DFT results

At the DFT-r2SCAN level, La3Ni4Al2 [C2/m] shows an electronic DOS at the Fermi energy of 0.75 per eV per atom.
According to DFT-r2SCAN, Ni6Sn2B [Fm-3m] has an electronic DOS at the Fermi energy of 0.60 per eV per atom.
According to r2SCAN+U, LaW8O24 [I4/mmm] has an electronic DOS at the Fermi energy of 0.13 per eV per atom.
At the DFT-r2SCAN level, La2CuAu3Si4 [P-4m2] shows an electronic DOS at the Fermi energy of 0.35 per eV per atom.
According to DFT-r2SCAN, Zr2Pt3CuSi4 [P-4m2] has an electronic DOS at the Fermi energy of 0.29 per eV per atom.
At the DFT-r2SCAN level, Sr5Pd4 [C2/m] shows an electronic DOS at the Fermi energy of 0.33 per eV per atom.
According to DFT-r2SCAN, Ba3Au3O [C2/m] has an electronic DOS at the Fermi energy of 0.62 per eV per atom.
According to DFT-r2SCAN, Sc3GaAl [Cmcm] has an electronic DOS at the Fermi energy of 0.47 per eV per atom.
According to r2SCAN+U, Zn5MnO4(BO3)2 [Pmc21] has an electronic DOS at the Fermi energy of 0.11 per eV per atom.
According to DFT-r2SCAN, W2FePt [I4/mmm] has an electronic DOS at the Fermi energy of 0.44 per eV per atom.
At the DFT-r2SCAN level, Mg3Pd4Si [I4/mmm] shows an electronic DOS at the Fermi energy of 0.39 per eV per atom.
According to DFT-r2SCAN, LiCaAlSi2 [I-4m2] has an electronic DOS at the Fermi energy of 0.23 per eV per atom.
At the DFT-r2SCAN level, Y2RuGa3 [R-3m] shows an electronic DOS at the Fermi energy of 0.60 per eV per atom.
At the DFT-r2SCAN level, In3Ga2Sn3 [Immm] shows an electronic DOS at the Fermi energy of 0.47 per eV per atom.
According to DFT-r2SCAN, ZrCo5B2 [Immm] has an electronic DOS at the Fermi energy of 0.59 per eV per atom.
According to DFT-r2SCAN, Hf4ON [I41md] has an electronic DOS at the Fermi energy of 0.38 per eV per atom.
At the DFT-r2SCAN level, YPdPtIn [P-6m2] shows an electronic DOS at the Fermi energy of 0.57 per eV per atom.
At the DFT-r2SCAN level, La4Zn2S [C2/m] shows an electronic DOS at the Fermi energy of 0.80 per eV per atom.
At the DFT-r2SCAN level, LaSc4Au5 [P4/mmm] shows an electronic DOS at the Fermi energy of 0.60 per eV per atom.
According to DFT-r2SCAN, La2MgGe3 [Pnma] has an electronic DOS at the Fermi energy of 0.11 per eV per atom.
At the r2SCAN+rVV10 level, NbW3S8 [Pmm2] shows an electronic DOS at the Fermi energy of 0.21 per eV per atom.
At the r2SCAN+rVV10 level, CaLa3Se4 [Pm-3m] shows an electronic DOS at the Fermi energy of 0.47 per eV per atom.
At the DFT-r2SCAN level, Sc2FeRu4RhB2 [P4/mbm] shows an electronic DOS at the Fermi energy of 0.67 per eV per atom.
According to DFT-r2SCAN, Y4GaAsSe2 [P2/m] has an electronic DOS at the Fermi energy of 0.20 per eV per atom.
According to DFT-r2SCAN, Hf4ZrMnSb2 [I4/mcm] has an electronic DOS at the Fermi energy of 0.70 per eV per atom.
According to DFT-r2SCAN, TiW2Ir9 [P4/mmm] has an electronic DOS at the Fermi energy of 0.38 per eV per atom.
According to DFT-r2SCAN, Cu6Zn3Ge [P21/m] has an electronic DOS at the Fermi energy of 0.25 per eV per atom.
At the r2SCAN+rVV10 level, Sn5Te7 [C2/m] shows an electronic DOS at the Fermi energy of 0.36 per eV per atom.
According to DFT-r2SCAN, BaMgAl3 [I-4m2] has an electronic DOS at the Fermi energy of 0.35 per eV per atom.
At the DFT-r2SCAN level, Ba2LaZn6 [P6/mmm] shows an electronic DOS at the Fermi energy of 1.06 per eV per atom.
At the DFT-r2SCAN level, ScZr4Ni5Sn5 [R3m] shows an electronic DOS at the Fermi energy of 0.30 per eV per atom.
According to DFT-r2SCAN, NiPt3Cu2 [P4/mmm] has an electronic DOS at the Fermi energy of 0.68 per eV per atom.